First-principles data

crystal, symmetry, functional, remark, conduction-band effective mass [mₑ]
BaCa4Te5, C2/m, TM, doubtful, 0.35
Cd3HgS3Se, Amm2, MS0, -, 0.09
Ge₃Ga₃Sb₃Se₂S, "P31m, #157", r2SCAN+D3(BJ)-ATM, -, 0.20
CuAuS₄Cl₂, "C2, #5", r2SCAN+D3(BJ), -, 0.48
copper zirconium selenide Cu₂ZrSe₃, "C2/m, #12", PBEsol, doubtful: two programs disagree under PBEsol, 0.89
strontium calcium tin oxide SrCaSnO₄, "Pmc2₁, #26", PBEsol, -, 0.36
Cd₅ZnS₄Te₂, "P3m1, #156", HISS, -, 0.17
barium gallium tantalum oxide Ba₂GaTaO₆, "Fm3̄m, #225", r2SCAN, doubtful, 1.24
SbPO₄, "Cmcm, #63", PBEsol, -, 0.68
magnesium zinc selenide MgZn₃Se₄, "P4̄m2, #115", r2SCAN, -, 0.15
Mg₂AlGaAs₂O₂, "Pc, #7", r2SCAN, -, 0.22
barium lutetium oxide Ba₃Lu₂O₆, "I4/mmm, #139", HSE06, -, 1.12
Cd₂HgZnSeS₃, "Pmm2, #25", GLLB-SC, -, 0.12
Sn₃GeSe₈, "C2, #5", PBEsol, -, 0.17
B₆P₂AsSb₃, "P3m1, #156", HISS+SOC, -, 0.35
barium strontium zirconium oxide BaSrZr₂O₆, "Imm2, #44", r2SCAN, -, 0.67
HfRuIrAl intermetallic, "F4̄3m, #216", mTASK, doubtful: the gap is so narrow that the bands may be inverted, 0.16
Mg₂SbAsO₆, "Cmcm, #63", PBEsol, -, 0.80
lithium barium arsenide LiBaAs, "P6₃/mmc, #194", PBEsol, doubtful, 0.37
rubidium magnesium phosphide RbMg₄P₃, "P4/mmm, #123", PBEsol, -, 0.37
Rb2NaInI4, P2/m, LDA, -, 0.51
ScGaAl2N4, Pmm2, r2SCAN+rVV10, -, 0.53
yttrium silver zirconium telluride Y₃Ag₃ZrTe₈, "R3̄m, #166", LDA, doubtful: the gap is so narrow that the bands may be inverted, 0.43
magnesium cadmium telluride MgCd₄Te₅, "Imm2, #44", PBEsol, -, 0.08